| compound | system | theory | remark | result |
|---|---|---|---|---|
| As + La system (two neutral atoms in free space) | most stable electronic state found, E = 0 for the dissociated atoms | scalar-relativistic r2SCAN | not checked against measurements | interaction energy (0.3 Å apart) 10814.5 eV; interaction energy (0.35 Å apart) 7340.4 eV; interaction energy (0.4 Å apart) 5047.9 eV; interaction energy (0.45 Å apart) 3551.7 eV; interaction energy (0.5 Å apart) 2588.2 eV; interaction energy (0.6 Å apart) 1472.6 eV |
| Zr + Tc system (two neutral atoms in free space) | most stable electronic state found, E = 0 for the dissociated atoms | scalar-relativistic PBE0 | not checked against measurements | interaction energy (0.3 Å apart) 10325.4 eV; interaction energy (0.35 Å apart) 6996.1 eV; interaction energy (0.4 Å apart) 4981.4 eV; interaction energy (0.45 Å apart) 3496.5 eV; interaction energy (0.5 Å apart) 2508.4 eV; interaction energy (0.6 Å apart) 1402.7 eV |
| Zn + Cs system (two neutral atoms in free space) | most stable electronic state found, E = 0 for the dissociated atoms | scalar-relativistic CCSD(T) | not checked against measurements | interaction energy (1 Å apart) 180.3 eV; interaction energy (1.1 Å apart) 116.7 eV; interaction energy (1.2 Å apart) 77.93 eV; interaction energy (1.3 Å apart) 53.33 eV; interaction energy (1.4 Å apart) 37.14 eV; interaction energy (1.5 Å apart) 26.25 eV |
| P + Sr system (two neutral atoms in free space) | most stable electronic state found, E = 0 for the dissociated atoms | scalar-relativistic MP2 | not checked against measurements | interaction energy (1.8 Å apart) 5.008 eV; interaction energy (2 Å apart) 1.742 eV; interaction energy (2.2 Å apart) 0.277 eV |
| Rb + In system (two neutral atoms in free space) | most stable electronic state found, E = 0 for the dissociated atoms | scalar-relativistic PBE0 | not checked against measurements | interaction energy (0.7 Å apart) 915.8 eV; interaction energy (0.8 Å apart) 557.5 eV; interaction energy (0.9 Å apart) 342.6 eV; interaction energy (1 Å apart) 217.5 eV; interaction energy (1.1 Å apart) 142.9 eV; interaction energy (1.2 Å apart) 96.57 eV |
| an isolated pair of neutral Ne and Cs atoms | lowest electronic state found, relative to the separate atoms | scalar-relativistic PBE0 | not checked against measurements | interaction energy (3.25 Å apart) 0.043 eV |
| Ti + W system (two neutral atoms in free space) | most stable electronic state found, E = 0 for the dissociated atoms | scalar-relativistic r2SCAN | not checked against measurements; r2SCAN's free Ti atom has a configuration that isn't the lowest in CCSD(T); lacks spin-orbit coupling, which matters here | interaction energy (1.6 Å apart) 1.520 eV; interaction energy (1.8 Å apart) -1.850 eV; interaction energy (2 Å apart) -2.492 eV |
| Mn + Fe system (two neutral atoms in free space) | most stable electronic state found, E = 0 for the dissociated atoms | scalar-relativistic r2SCAN | not checked against measurements | interaction energy (0.5 Å apart) 1089.0 eV; interaction energy (0.6 Å apart) 548.0 eV; interaction energy (0.7 Å apart) 293.6 eV; interaction energy (0.8 Å apart) 166.0 eV; interaction energy (0.9 Å apart) 95.35 eV; interaction energy (1 Å apart) 54.19 eV |
| C + Ti system (two neutral atoms in free space) | most stable electronic state found, E = 0 for the dissociated atoms | scalar-relativistic LDA | not checked against measurements | interaction energy (1.4 Å apart) -5.043 eV |
| Ne + Cd system (two neutral atoms in free space) | most stable electronic state found, E = 0 for the dissociated atoms | scalar-relativistic ωB97M-V | not checked against measurements | interaction energy (0.2 Å apart) 8863.9 eV; interaction energy (0.25 Å apart) 5452.7 eV; interaction energy (0.3 Å apart) 3574.1 eV; interaction energy (0.35 Å apart) 2479.9 eV; interaction energy (0.4 Å apart) 1787.9 eV; interaction energy (0.45 Å apart) 1302.3 eV |
| He + Ar system (two neutral atoms in free space) | most stable electronic state found, E = 0 for the dissociated atoms | scalar-relativistic r2SCAN | this method missed its lab check on noble gases' repulsion below 80 eV | interaction energy (0.05 Å apart) 7409.8 eV; interaction energy (0.07 Å apart) 4743.3 eV; interaction energy (0.1 Å apart) 2836.6 eV; interaction energy (0.125 Å apart) 2006.1 eV; interaction energy (0.15 Å apart) 1492.7 eV; interaction energy (0.2 Å apart) 921.1 eV |
| Be + Hg system (two neutral atoms in free space) | most stable electronic state found, E = 0 for the dissociated atoms | scalar-relativistic LDA | not checked against measurements | interaction energy (1 Å apart) 46.32 eV; interaction energy (1.1 Å apart) 30.23 eV; interaction energy (1.2 Å apart) 20.04 eV; interaction energy (1.3 Å apart) 13.37 eV; interaction energy (1.4 Å apart) 8.894 eV; interaction energy (1.5 Å apart) 5.853 eV |
| H + Os system (two neutral atoms in free space) | most stable electronic state found, E = 0 for the dissociated atoms | scalar-relativistic Hartree-Fock | not checked against measurements | interaction energy (0.07 Å apart) 8261.9 eV; interaction energy (0.1 Å apart) 4704.6 eV; interaction energy (0.125 Å apart) 3220.1 eV; interaction energy (0.15 Å apart) 2304.5 eV; interaction energy (0.2 Å apart) 1280.2 eV; interaction energy (0.25 Å apart) 778.2 eV |
| an isolated pair of neutral Kr and Hg atoms | lowest electronic state found, relative to the separate atoms | scalar-relativistic r2SCAN | not checked against measurements | interaction energy (2.4 Å apart) 1.710 eV; interaction energy (2.6 Å apart) 0.906 eV; interaction energy (2.8 Å apart) 0.466 eV; interaction energy (3 Å apart) 0.226 eV; interaction energy (3.25 Å apart) 0.078 eV; interaction energy (3.5 Å apart) 0.016 eV |
| an isolated pair of neutral S and Se atoms | lowest electronic state found, relative to the separate atoms | scalar-relativistic r2SCAN | not checked against measurements | interaction energy (0.2 Å apart) 10195.8 eV; interaction energy (0.25 Å apart) 6287.3 eV; interaction energy (0.3 Å apart) 4070.4 eV; interaction energy (0.35 Å apart) 2771.6 eV; interaction energy (0.4 Å apart) 1975.6 eV; interaction energy (0.45 Å apart) 1459.4 eV |
| Si + Fe system (two neutral atoms in free space) | most stable electronic state found, E = 0 for the dissociated atoms | scalar-relativistic CCSD(T) | not checked against measurements | interaction energy (1.2 Å apart) 21.89 eV; interaction energy (1.3 Å apart) 13.29 eV; interaction energy (1.4 Å apart) 7.874 eV; interaction energy (1.5 Å apart) 4.320 eV; interaction energy (1.6 Å apart) 1.979 eV; interaction energy (1.8 Å apart) -0.730 eV |
| Ti + Ba system (two neutral atoms in free space) | most stable electronic state found, E = 0 for the dissociated atoms | scalar-relativistic MP2 | not checked against measurements; less sure, as one determinant describes the pair poorly | interaction energy (1.4 Å apart) 36.10 eV; interaction energy (1.5 Å apart) 24.25 eV; interaction energy (1.6 Å apart) 16.09 eV; interaction energy (2.2 Å apart) 1.839 eV; interaction energy (2.4 Å apart) 1.329 eV; interaction energy (2.6 Å apart) 1.182 eV |
| Te + Pb system (two neutral atoms in free space) | most stable electronic state found, E = 0 for the dissociated atoms | scalar-relativistic MP2 | not checked against measurements; lacks spin-orbit coupling, which matters here | interaction energy (1.2 Å apart) 153.9 eV; interaction energy (1.3 Å apart) 99.97 eV; interaction energy (1.4 Å apart) 65.30 eV; interaction energy (1.5 Å apart) 42.54 eV; interaction energy (1.6 Å apart) 27.29 eV; interaction energy (1.8 Å apart) 9.806 eV |
| an isolated pair of neutral Mg and Hf atoms | lowest electronic state found, relative to the separate atoms | scalar-relativistic Hartree-Fock | not checked against measurements; lacks spin-orbit coupling, which matters here | interaction energy (1.5 Å apart) 17.43 eV; interaction energy (1.6 Å apart) 12.78 eV; interaction energy (1.8 Å apart) 7.226 eV; interaction energy (2 Å apart) 4.162 eV; interaction energy (2.2 Å apart) 2.244 eV; interaction energy (2.4 Å apart) 1.205 eV |
| an isolated pair of neutral Lu and Ir atoms | lowest electronic state found, relative to the separate atoms | scalar-relativistic CCSD(T) | not checked against measurements; less sure, as one determinant describes the pair poorly | interaction energy (0.9 Å apart) 452.1 eV |
| Zr + Ru system (two neutral atoms in free space) | most stable electronic state found, E = 0 for the dissociated atoms | scalar-relativistic ωB97M-V | not checked against measurements | interaction energy (1.3 Å apart) 33.46 eV; interaction energy (1.4 Å apart) 16.94 eV; interaction energy (1.5 Å apart) 6.907 eV; interaction energy (1.6 Å apart) 1.016 eV; interaction energy (1.8 Å apart) -3.928 eV; interaction energy (2 Å apart) -4.609 eV |
| Rb + Pt system (two neutral atoms in free space) | most stable electronic state found, E = 0 for the dissociated atoms | scalar-relativistic ωB97M-V | not checked against measurements; lacks spin-orbit coupling, which matters here | interaction energy (1.8 Å apart) 4.013 eV; interaction energy (2 Å apart) 0.267 eV; interaction energy (2.2 Å apart) -1.141 eV |
| C + Pt system (two neutral atoms in free space) | most stable electronic state found, E = 0 for the dissociated atoms | scalar-relativistic MP2 | not checked against measurements; lacks spin-orbit coupling, which matters here | interaction energy (0.8 Å apart) 125.4 eV; interaction energy (0.9 Å apart) 68.86 eV; interaction energy (1 Å apart) 36.39 eV; interaction energy (1.1 Å apart) 17.22 eV; interaction energy (1.2 Å apart) 5.672 eV; interaction energy (1.3 Å apart) -1.262 eV |
| Cr + W system (two neutral atoms in free space) | most stable electronic state found, E = 0 for the dissociated atoms | scalar-relativistic ωB97M-V | not checked against measurements | interaction energy (0.7 Å apart) 662.2 eV; interaction energy (0.8 Å apart) 368.5 eV; interaction energy (0.9 Å apart) 209.3 eV |